DFT results

(0001) surface of β-Si₃N₄ with NH₂ and NH coverages of 6.0 and 6.0 nm⁻², C atom (bonded to 3 H and Zn; one of 2 alike) of intact adsorbed ZnMe2, adsorption density 0.67 nm⁻² by r2SCAN+rVV10 => minimum C–H bond length 1.09 Å, max. C-H bond distance 1.10 Å, bonded C–Zn distance 1.96 Å, z coordinate relative to the highest non-hydrogen atom of the slab without adsorbate 2.4 Å
a-InGaZnO (In:Ga:Zn = 2:1:1), In atom (bonded to 6 O at 2.10 to 2.55 Å), quenched, defect-free, sample ID 5 by r2SCAN with semicore states (remark: such values missed their lab check, which had only other elements; a learned potential made the glass) => C_Q (e²qQ/h) of ¹¹⁵In -110 MHz